gaseous ReH3, name: rhenium trihydride; ωB97M-V//ωB97X-D3(BJ) (remark: a ground state's spin is unsure; the ion may have a lower form); change in the anion's energy on relaxing from the neutral's geometry: -0.10 eV
Ge(100)-(2×1), with one SH and one H on each dimer, and every SH on the same side of the row; HSE06//r2SCAN+rVV10 (remark: a thin slab's edges, which may be those of its other face); valence band maximum relative to the vacuum level: -5.58 eV; conduction band minimum relative to the vacuum level: -3.90 eV